At the MS-PBEl level, an Ag dopant on a Cu site (Ag_{Cu}) in AlCuTi (space group I4mm) (substitution level 1/9) (remark: doubtful: it includes the strain energy of another functional's geometry) shows an energy of substitution of 0.41 eV.

According to r2SCAN+rVV10, a Cu dopant on a Pd site (Cu_{Pd}) (5-fold site) in Sn2Pd4Mg (space group R-3m) (substitution level 1/16) has an energy of substitution of 1.00 eV.

At the HSE06 level, Te substituting for S (site 3 of 4) in In5S7 (space group C2/m) (1 in 21) shows an energy of substitution of 0.64 eV.

According to WC, a Sn dopant on an In site (Sn_{In}) (site 5 of 5) in AlIn5As6 (space group Pm) (substitution level 1/10) (remark: doubtful: it includes the strain energy of another functional's geometry) has an energy of substitution of 0.70 eV.

According to PET-MAD-S 1.6 (machine-learned potential), a Si dopant on a B site (Si_{B}) (site 6 of 6) in B6As5Sb (space group Pm) (substitution level 1/24) has an energy of substitution of 0.51 eV.

According to PBEsol, a C dopant on a N site (C_{N}) (next to 4 Ti and 2 W) in W2Ti2N3 (space group I4/mmm) (substitution level 1/15) has an energy of substitution of 1.42 eV.

According to r2SCAN+D3(BJ), an As dopant on a S site (As_{S}) (site 2 of 7) in Nb2Hf2S7Te (space group Cm) (substitution level 1/14) has an energy of substitution of 1.78 eV.

According to PBEsol, Zn substituting for Cd (site 3 of 3) in MgCd6Te7 (space group Cm) (1 in 12) (remark: doubtful: it relaxed to a cell whose proportions differ from the given one's by over 8%) has an energy of substitution of 0.03 eV.

At the HSE06+D3(BJ) level, a P dopant on a Sb site (P_{Sb}) (next to 4 Se and 2 Te) in Bi4Sb2Se4Te5 (space group P1) (substitution level 1/4) shows an energy of substitution of 0.89 eV.

At the r²SCAN level, a Mn dopant on a Ge site (Mn_{Ge}) in hexagonal GeO2 (substitution level 1/9) shows an energy of substitution of 1.01 eV.

At the r²SCAN level, an Al dopant on an In site (Al_{In}) (site 2 of 3) in In5Ag2 (space group I4/mmm) (substitution level 1/25) shows an energy of substitution of 0.34 eV.

According to HSE06, a Br dopant on a S site (Br_{S}) (site 1 of 3) in PdTi4S8 (space group C2/m) (substitution level 1/16) (remark: doubtful: it includes the strain energy of another functional's geometry) has an energy of substitution of 0.22 eV.